BeCd$_2$Hg$_2$Se$_5$ in I-4m2 | AK13 | direction-averaged hole mass m$_h$ (harmonic mean): 0.351 m₀
PbCdSnS$_3$ in P3m1 | LDA | direction-averaged hole mass m$_h$ (harmonic mean): 0.451 m₀
Cs2GeCl2I2 in I4/mmm | TASK | direction-averaged hole mass m$_h$ (harmonic mean): 0.386 m₀
Bi$_4$Se$_3$STe$_2$ in Pm | r²SCAN+D3(BJ) (remark: doubtful) | direction-averaged hole mass m$_h$ (harmonic mean): 0.422 m₀
Mg$_2$Ga$_3$AlO$_8$ in R3m | LDA | direction-averaged hole mass m$_h$ (harmonic mean): 1.413 m₀
BaSrB$_2$Se$_5$ in P1 | r²SCAN+D4 | direction-averaged hole mass m$_h$ (harmonic mean): 0.863 m₀
Cu$_2$ZnBr$_4$ in I-42m | PBEsol | direction-averaged hole mass m$_h$ (harmonic mean): 0.850 m₀ | polycrystalline shear modulus in the Voigt-Reuss-Hill approximation: 11.22 GPa | VRH Young's modulus: 29.10 GPa | single-crystal elastic constant C11: 32.05 GPa | single-crystal elastic constant C12: 18.26 GPa
NaZnSb in P-6m2 | TASK (remark: doubtful) | direction-averaged hole mass m$_h$ (harmonic mean): 0.510 m₀